According to r2SCAN, TaTi7C4 [R3m, rhombohedral] has a ΔEf of -0.77 eV atom⁻¹.
According to MACE-MPA-0 (machine-learned potential), Au3ScY2O6 [C2/m, monoclinic] has a ΔEf of -2.33 eV atom⁻¹.
According to MS1, BiAgKCl6 [C2, monoclinic] (remark: doubtful: it includes the strain energy of another functional's geometry) has a ΔEf of -1.01 eV atom⁻¹.
At the PBEsol level, TiNbPtAl3 [Amm2] shows a ΔEf of -0.64 eV atom⁻¹.
At the r2SCAN level, MgTiIrRh [F-43m] shows a ΔEf of -0.85 eV atom⁻¹.
At the r2SCAN level, LaAgOS (lanthanum silver oxysulfide) [Cmme, orthorhombic] shows a ΔEf of -2.24 eV atom⁻¹.
At the TM level, AlW2C [P63/mmc, hexagonal] shows a ΔEf of -0.01 eV atom⁻¹.
At the RPA@r2SCAN level, Mo5Si [Cmmm, orthorhombic] shows a ΔEf of -0.03 eV atom⁻¹.